Calculated properties

clean amorphous Al2O3 surface, ligand transfer O* + COCl2 → O-COCl* + Cl*, which hands Cl to a top Al atom (originally bonded to 3 O), lateral cell area of 1.11 nm² by r²SCAN+rVV10 (remark: one patch of a glass that a learned potential made; the saddle covers only a later part of the step) → Cl-Al separation at the saddle point (bond formed in the reaction) 3.45 Å, C-O separation at the saddle point (bond formed in the reaction) 1.34 Å, r(C-Cl) at the TS, bond broken 2.32 Å, lower bound for the TS imaginary mode (magnitude) 208 cm-1